First-principles data

r2SCAN+rVV10 shifted to the HSE06 gap run on SrLaAgTe3 (No. 63) finished: theoretical onset above band gap = 0.47 eV, onset of direct absorption at 10 per μm = 2.86 eV, direct absorption at 589 nm = 1.4 per μm, efficiency of an ideal solar cell 0.5 μm thick by direct absorption = 15.9 %
r2SCAN meta-GGA run on KCu2AsS3 (No. 2) finished: volume = 20.6 Å³ per atom
r2SCAN meta-GGA run on YNi2Al3 (No. 63) finished: states at the Fermi level per eV per atom of its element (Y 4d) = 0.78, states at the Fermi level per eV per atom of its element (Ni 3d) = 0.43, states at the Fermi level per eV per atom of its element (Al 3p) = 0.23
r2SCAN meta-GGA run on type-I clathrate Sr4Si23 finished: volume = 20.0 Å³ per atom